| Compound | System | Functional | Remark | Shortest bond length Mo-O [Å] | Longest bond length Mo-O [Å] | Shortest bond length Mo-Cl [Å] | Longest bond length Mo-Cl [Å] | Bond length Mo-O (to the surface) [Å] | Height above the adsorbate-free surface's top heavy atom [Å] |
|---|---|---|---|---|---|---|---|---|---|
| AlN(0001) surface with 3/4 of the topmost Al atoms terminated by OH and the remaining 1/4 by H2O | Mo atom (bonded to 2 O and 2 Cl, and to O of the surface) of intact adsorbed MoO2Cl2, coverage 1.00 per nm² | r2SCAN+rVV10 | the slab has an unscreened polarization field; the surface is metastable, as it has a lower form | 1.69 | 1.71 | 2.29 | 2.32 | 2.16 | 2.1 |